DFT results

Calculations on La2Ir4ZnP3 (P-4m2) with r2SCAN yield an elastic constant (C11) of 254 GPa, an elastic constant (C12) of 142 GPa, an elastic constant (C13) of 142 GPa, an elastic constant (C33) of 268 GPa, an elastic constant (C44) of 79.4 GPa and an elastic constant (C66) of 81.4 GPa.